DFT results

Task: estimate the HISS result for Ca3C (#67).
Answer: calculated bandgap energy 0.00 eV

Q: What does PBEsol+DMFT give for HfMo2TiO8 (#10)?
A: The calculated bandgap energy is 0.00 eV.